Relaxed structures from a DFT study of an In dangling bond (backed by two P and one O) near the interface of Al2O3 on In-terminated InP(001)

They can include metastable forms and reference structures, such as a clean host or a free molecule. Learned potentials proposed many of the starting structures, and made any amorphous part.

A reaction's end (Al58H2In56O98P48, charge +1, net moment 1 μB), relaxed in HSE06:
262
Lattice="11.8136 0 0 0 11.8136 0 0.3338 0.4991 31.6408" pbc="T T T"
In 11.419 6.263 0.129
O 7.889 10.812 0.074
In 8.965 3.05 0.178
In 0.363 11.789 0.199
In 6.09 11.793 0.461
In 8.908 9.215 0.897
H 4.186 3.912 1.038
In 2.934 9.054 0.971
P 7.441 1.723 1.73
P 10.268 4.634 1.731
P 1.502 1.651 1.796
P 4.925 4.897 1.77
P 1.371 7.348 1.799
P 7.362 7.491 1.831
P 4.547 10.594 2.042
P 10.614 10.683 1.954
In 11.816 3.175 3.198
In 3.049 6.053 3.247
In 8.971 0.282 3.269
In 6.095 3.219 3.313
In 8.887 6.082 3.315
In 3.006 0.318 3.376
In 0.108 9.027 3.353
In 5.972 8.983 3.406
P 1.56 4.576 4.692
P 7.508 10.542 4.721
P 10.399 1.746 4.776
P 4.563 1.757 4.756
P 4.437 7.544 4.797
P 10.401 7.559 4.762
P 1.587 10.544 4.787
P 7.486 4.647 4.86
In 0.065 0.218 6.217
In 6.012 0.205 6.212
In 3.032 3.165 6.243
In 0.11 6.093 6.204
In 8.953 9.071 6.238
In 8.961 3.173 6.314
In 5.961 6.112 6.283
In 3.03 9.082 6.287
P 1.552 1.683 7.695
P 7.459 1.676 7.722
P 4.484 4.637 7.727
P 10.452 4.658 7.727
P 1.542 7.587 7.707
P 7.454 7.614 7.704
P 4.53 10.564 7.706
P 10.413 10.556 7.698
In 3.029 0.215 9.181
In 8.943 0.206 9.196
In 5.979 3.166 9.191
In 11.906 3.16 9.198
In 3.021 6.123 9.194
In 8.948 6.141 9.175
In 5.986 9.083 9.198
In 11.875 9.072 9.178
P 7.464 4.665 10.633
P 1.526 10.562 10.639
P 4.493 1.702 10.651
P 10.422 1.684 10.659
P 1.535 4.67 10.662
P 4.513 7.584 10.652
P 10.415 7.6 10.664
P 7.462 10.551 10.663
In 6.001 0.25 12.117
In 3.011 3.191 12.111
In 8.951 3.198 12.102
In 6.007 6.13 12.15
In 2.985 9.048 12.076
In 8.927 9.062 12.135
In 11.879 0.207 12.167
In 11.878 6.128 12.167
P 4.477 10.534 13.476
P 1.516 1.763 13.594
P 7.473 1.756 13.57
P 4.501 4.643 13.585
P 10.408 4.636 13.632
P 1.53 7.63 13.63
P 7.505 7.574 13.646
P 10.365 10.54 13.619
In 3.045 12.045 14.915
In 3.017 6.106 15.043
In 5.996 9.159 14.968
In 8.922 0.279 15.063
In 5.957 3.168 15.075
In 11.781 9.027 15.123
In 11.849 3.183 15.169
In 8.965 6.067 15.171
P 4.641 1.469 16.448
P 4.609 7.579 16.433
P 1.419 10.736 16.375
P 7.285 10.756 16.46
P 10.401 1.645 16.64
P 7.436 4.573 16.632
P 1.571 4.69 16.579
P 10.497 7.447 16.729
In 2.963 9.101 17.448
In 8.812 9.103 17.533
In 3.035 2.922 17.649
In 6.318 6.424 17.954
In 0.311 0.438 18.166
In 8.825 2.966 18.155
In 6.029 0.338 18.45
In 0.481 6.154 18.443
O 1.477 7.945 18.357
O 7.282 8.102 18.584
O 1.484 2.033 18.769
O 7.743 1.396 19.14
O 4.401 3.311 19.154
H 9.587 4.025 19.285
O 2.669 10.124 19.3
O 8.607 10.219 19.345
O 4.295 0.671 19.749
O 3.321 5.976 19.673
Al 1.29 8.989 19.743
O 5.615 10.25 19.793
O 0.652 4.596 19.898
O 6.016 5.821 19.95
Al 7.114 9.288 19.9
Al 4.544 4.815 19.996
O 11.403 9.347 19.998
O 11.49 11.793 20.078
Al 1.079 2.918 20.226
Al 10.07 10.65 20.316
Al 3.952 10.836 20.313
O 11.693 6.947 20.623
Al 4.335 2.223 20.733
Al 7.913 1.416 20.95
O 11.368 2.465 20.994
O 6.203 2.174 21.118
Al 3.028 6.794 21.144
O 2.227 8.32 21.1
O 2.548 2.926 21.22
O 9.479 0.446 21.328
Al 0.387 5.493 21.385
O 7.111 8.226 21.366
Al 6.148 6.708 21.519
Al 10.928 8.337 21.493
O 4.701 4.009 21.583
O 9.529 9.545 21.602
O 8.482 3.056 21.687
Al 11.322 0.796 21.781
O 3.139 10.644 21.977
Al 10.208 3.252 22.113
Al 6.641 3.668 22.112
O 2.051 5.639 22.135
O 4.487 6.895 22.132
O 7.252 11.958 22.138
O 4.224 1.166 22.333
O 10.866 4.882 22.389
O 1.187 0.897 22.54
O 6.865 5.434 22.535
Al 3.012 4.067 22.579
O 9.809 7.385 22.62
Al 2.117 9.252 22.618
Al 8.419 8.566 22.662
O 0.298 9.053 22.679
Al 5.897 1.07 22.798
Al 8.899 11.513 22.993
Al 2.803 12.13 22.977
O 10.795 11.469 23.206
O 10.913 2.293 23.432
O 6.438 2.671 23.561
Al 10.187 6.02 23.631
O 1.554 3.718 23.755
O 2.842 8.099 23.78
O 8.483 9.98 23.841
Al 0.966 2.038 23.935
O 4.085 4.74 23.869
Al 3.769 6.557 23.952
O 7.537 7.712 24.007
Al 11.725 10.226 23.966
O 8.751 1.099 24.153
Al 7.17 6.018 24.225
O 1.741 10.328 24.228
O 8.867 5.204 24.437
O 2.73 1.224 24.528
O 6.066 0.44 24.593
O 11.659 6.361 24.579
Al 7.251 1.735 24.785
Al 1.127 5.106 24.845
O 5.251 6.836 24.862
Al 10.213 1.638 25.073
Al 2.353 8.968 25.24
Al 8.112 8.968 25.269
O 11.999 1.458 25.412
Al 4.974 4.575 25.383
O 6.715 4.768 25.4
O 2.559 5.95 25.383
O 10.951 9.585 25.411
O 6.3 9.585 25.591
O 9.384 7.611 25.728
Al 11.31 7.784 25.845
O 10.122 3.313 25.946
Al 8.432 4.135 25.878
Al 3.643 1.412 26.028
Al 5.356 8.17 26.038
O 4.561 2.977 26.145
Al 6.017 11.26 26.071
O 7.743 2.503 26.232
O 0.983 4.29 26.433
O 1.196 8.325 26.375
O 3.68 8.753 26.363
O 9.684 0.49 26.496
O 4.516 11.86 26.768
O 8.536 9.739 26.878
Al 10.211 10.534 26.876
Al 0.697 0.996 26.984
O 4.462 5.34 27.013
Al 2.57 5.108 27.118
Al 11.341 3.597 27.178
O 11.042 6.579 27.169
Al 9.281 6.658 27.201
O 6.508 7.475 27.247
O 2.337 1.465 27.273
O 12.009 11.205 27.252
O 8.603 5.059 27.412
O 6.871 12.108 27.429
Al 8.363 1.304 27.574
Al 2.551 8.092 27.741
Al 4.78 3.668 27.888
O 11.53 2.031 28.083
O 1.875 6.429 28.104
Al 7.615 8.863 28.224
Al 5.513 6.34 28.265
O 3.035 3.82 28.351
O 10.761 9.463 28.42
Al 12.023 6.156 28.526
O 4.11 7.552 28.548
Al 5.332 12.212 28.55
O 6.133 4.645 28.645
O 8.799 7.476 28.633
O 6.065 9.703 28.629
O 4.831 2.127 28.707
O 8.525 2.682 28.739
O 11.513 4.469 28.732
Al 0.372 10.379 28.766
Al 3.006 1.947 28.873
Al 7.869 4.268 28.884
O 1.961 9.544 28.851
O 9.155 12.115 29.02
O 3.61 11.988 29.331
Al 10.595 1.199 29.398
Al 9.969 8.406 29.646
Al 5.138 8.574 29.554
O 8.431 9.532 29.742
O 11.441 7.152 29.777
O 6.076 7.109 29.945
O 11.775 11.734 29.915
Al 0.356 3.472 30.041
Al 2.977 10.531 29.965
Al 7.976 11.192 29.957
O 6.389 12.038 30.044
O 1.752 2.315 30.133
O 8.153 4.845 30.598
O 10.807 2.458 30.698
O 4.143 9.409 30.692
O 0.948 4.76 31.099
O 10.29 8.401 31.414
O 2.084 10.823 31.447
In 2.715 3.727 31.574
In 6.975 6.331 31.592
